{"compound": "Ru2Co3", "space_group": "C2/m", "system": "(100) surface, 10.9 Å film", "method": "HSE06", "work function [eV]": 4.44}
{"compound": "Ti₂ZrHf₆ (101̄0)", "space_group": "#191", "system": "8.4 Å thin film", "method": "HSE06", "work function [eV]": 3.28}
{"compound": "NbTaGe₄ (110)", "space_group": "#12", "system": "9.4 Å thin film", "method": "PBEsol+SOC", "work function [eV]": 4.77}
{"compound": "BiHf₄AsP₂ (112̄0)", "space_group": "#187", "system": "3.7 Å thin film", "method": "HISS", "work function [eV]": 4.56}